Simulation summary

With r2SCAN+rVV10, we obtain for B2H6 adsorbed on OH-terminated 4H-SiC(0001), with one OH on each top Si atom (associative (non-dissociative) adsorption at 1.02 nm⁻²) (remark: an idealized termination) a shortest adsorbate-surface H(ads)···O(surf) contact (non-bonded) of 2.43 angstrom and a maximum adsorption-induced B–H bond length change of 0.006 angstrom.

With r2SCAN+rVV10, we obtain for C2H4 adsorbate on the (101) surface of α-cristobalite SiO2 bearing 2.4 Me3SiO– and 2.4 OH groups per nm² (associative (non-dissociative) adsorption at 0.61 nm⁻²) (remark: one of several forms of this termination) a shortest adsorbate-surface H(ads)···O(surf) contact (non-bonded) of 2.55 angstrom, a largest change in d(C–C) from the free to the adsorbed molecule of 0.002 angstrom and a maximum adsorption-induced C–H bond length change of 0.002 angstrom.